DFT-r2SCAN run on tetragonal Hf4O5N2 (101) (I4cm) finished: surface energy σ = 1.8 J m-2
DFT-r2SCAN run on PtTiO4 (Cmmm) finished: shear elastic modulus = 91 GPa, Young's modulus E = 245 GPa
DFT-r2SCAN run on trigonal KAuBiBr (P-3m1) finished: volume = 42 Å^3/atom
DFT-HSE06 run on monoclinic BaZn3GeN4 (Cm) finished: computed minimum direct band gap = 2.12 eV
DFT-r2SCAN run on orthorhombic BeAl2O4 (beryllium aluminate) (Pnma) finished: shear elastic modulus = 163 GPa, Young's modulus E = 398 GPa [expt.: shear modulus 158.58 GPa (olivine, 298 K, Hill average from single-crystal constants, ultrasonic pulse), Young's modulus 446 GPa]
DFT-r2SCAN run on CsTi6Ge2Si4Te6 (Fmmm) finished: ρ(300 K) = 25 μΩ-cm
DFT-r2SCAN run on Ti3Mn3GaGe2 (P-62m) finished: density ρ = 6.33 g/cm^3, cohesive energy Ec = 4.35 eV atom⁻¹, density of states at the Fermi energy = 0.40 per eV per atom
DFT-r2SCAN run on Ca2Pd2Pt2P3 (I-4m2) finished: E_form = -1.1 eV atom⁻¹